First-principles data

At the r2SCAN meta-GGA level, Ba4Fe2S4I5 (space group I4/m) (remark: with a line 82% as strong at 283 cm⁻¹) shows a position of the strongest IR band of 374 cm^-1.

According to r2SCAN meta-GGA, Mn2CrI4Br2 (space group C2/m) (remark: with a line 95% as strong at 105 cm⁻¹) has a position of the strongest IR band of 123 cm^-1.

At the r2SCAN+U level, MnNiCuO4 (space group P4_322, No. 95) shows a position of the strongest IR band of 516 cm^-1, an integrated molar absorption coefficient of the strongest IR line of 1226 km/mol per formula unit, a summed intensity of all IR-active modes per unit volume of 77.57 km/mol per Å³, a strongest IR peak intensity normalized to the sum of all IR intensities of 22 % and a highest Γ-point phonon frequency without LO–TO splitting of 681 cm^-1.

According to r2SCAN+U, NbGaO4 (space group I4_1md, No. 109) (remark: with a line 83% as strong at 278 cm⁻¹) has a position of the strongest IR band of 174 cm^-1.

At the r2SCAN+U level, FeO (space group Immm, No. 71) (remark: with a line 90% as strong at 317 cm⁻¹) shows a position of the strongest IR band of 345 cm^-1.

At the r2SCAN+U level, CuTi2O10P2 (space group P2_1/c, No. 14) (remark: with a line 82% as strong at 1004 cm⁻¹) shows a position of the strongest IR band of 662 cm^-1.

At the r2SCAN+U level, CrTbGeO5 (space group Pbam, No. 55) (remark: with a line 90% as strong at 533 cm⁻¹) shows a position of the strongest IR band of 477 cm^-1.

At the r2SCAN meta-GGA level, Mn2Tl3F7 (space group I4/mmm, No. 139) (remark: with a line 90% as strong at 384 cm⁻¹) shows a position of the strongest IR band of 150 cm^-1.